Crystal; Space group; Case; Theory; Remark; Formation energy [eV per atom]
FeNi2; I4/mmm; -; DFT (PBEsol); -; -0.04
ZrSe2; Fd-3m, no. 227; -; DFT-LDA; doubtful: it includes the strain energy of another functional's geometry; -1.30
Li2SeI6; R-3, no. 148; -; rVV10; -; -0.89
NbAlO4; P2, no. 3; -; MACE-MPA-0 (machine-learned potential); -; -2.83
LaZr2Ga2; I4/mmm; -; AM05; doubtful: it includes the strain energy of another functional's geometry; -0.43
Sc4Y2P2As3Sb; Cm, no. 8; -; DFT (r2SCAN); -; -1.58
CdAuRbS2; Pcca, no. 54; -; DFT (r2SCAN); -; -0.87
Pu2Pt; Pnma; -; DFT-LDA; -; -0.52
Ni4PdCoPt2Si4; I4mm, no. 107; -; vdW-DF-C09; -; -0.61
Y2Hf4C3N3; P2/m; -; DFT (PBEsol); -; -1.43
Sn4SeS3Te4; Cm, no. 8; -; rVV10; -; -0.27
AlAgO2; Pna2_1, no. 33; -; MACE-MPA-0 (machine-learned potential); -; -2.03
Ti2NAs; R3m, no. 160; -; DFT-LDA; doubtful: it includes the strain energy of another functional's geometry; -1.58
Al2GeTe; I-42d, no. 122; -; DFT (PBEsol); -; -0.15
InSiS3; P-31m, no. 162; two-dimensional structure, 1L; MS1; doubtful: it includes the strain energy of another functional's geometry; -0.60
FeLa; R-3m, no. 166; -; hybrid DFT (HSE06); doubtful: it includes the strain energy of another functional's geometry; 0.42